First-principles data

* silicon (Fd-3m), ordered substitutional alloy with Sn occupying 1/8 of the Si sites, charge-neutral Si₇Sn cell with P-43m symmetry, sheared on the (111) plane in the [11-2] direction, remaining stresses relaxed to zero: r²SCAN volume change (at 1.4% shear strain) 0.0 %, volume change (at 3.5% shear strain) 0.0 %, volume change (at 7% shear strain) -0.1 %, volume change (at 10.5% shear strain) -0.3 %, volume change (at 14% shear strain) -0.6 %, volume change (at 17.5% shear strain) -1.0 %
* cubic iridium (Fm-3m), (111)[11-2] shear test under a steady hydrostatic tensile preload of 2 GPa, otherwise free to deform, stress and strain zeroed after preloading: r²SCAN volume change (at 1.4% shear strain) 0.0 %, volume change (at 3.5% shear strain) 0.1 %, volume change (at 7% shear strain) 0.3 %, volume change (at 10.5% shear strain) 0.6 %
* cubic ruthenium aluminide (Pm-3m), one-dimensional strain normal to (111), laterally clamped: r²SCAN (remark: run without spin, though a magnetic state lies lower at the highest stress) volume change (at 1.2% tensile strain) 1.2 %, volume change (at 3% tensile strain) 3.0 %, volume change (at 6% tensile strain) 6.0 %, volume change (at 9% tensile strain) 9.0 %, volume change (at 12% tensile strain) 12.0 %, volume change (at 15% tensile strain) 15.0 %
* cubic rhodium (Fm-3m), under [110] uniaxial tensile stress: r²SCAN volume change (at 1% tensile strain) 0.5 %, volume change (at 2.5% tensile strain) 1.3 %, volume change (at 5% tensile strain) 2.4 %, volume change (at 7.5% tensile strain) 3.3 %, volume change (at 8.8% tensile strain) 3.6 %, volume change (at 10% tensile strain) 3.9 %
* trigonal silica (P3₁21), α-quartz type, under purely uniaxial tensile stress along [0001]: r²SCAN volume change (at 1% tensile strain) 0.8 %, volume change (at 2.5% tensile strain) 1.9 %, volume change (at 5% tensile strain) 4.1 %, volume change (at 7.5% tensile strain) 6.5 %, volume change (at 10% tensile strain) 8.9 %, volume change (at 12.5% tensile strain) 9.8 %
* tetragonal molybdenum disilicide (I4/mmm), C11b phase, pure shear stress on the (110) plane in the [1-11] direction: r²SCAN volume change (at 21% shear strain) 2.5 %, volume change (at 24.5% shear strain) 3.3 %, volume change (at 28% shear strain) 4.2 %, volume change (at 31.5% shear strain) 5.2 %
* hexagonal silicon carbide (P6₃mc), 4H, strained along the (10-10) normal, no Poisson relaxation: r²SCAN volume change (at 1.2% tensile strain) 1.2 %, volume change (at 3% tensile strain) 3.0 %, volume change (at 6% tensile strain) 6.0 %, volume change (at 9% tensile strain) 9.0 %, volume change (at 12% tensile strain) 12.0 %, volume change (at 15% tensile strain) 15.0 %
* cubic platinum (Fm-3m), (111)[-1-12] shear loading, all other σ_ij = 0: r²SCAN (remark: a lower, probably false magnetic state was set aside) volume change (at 1.4% shear strain) 0.0 %, volume change (at 3.5% shear strain) 0.1 %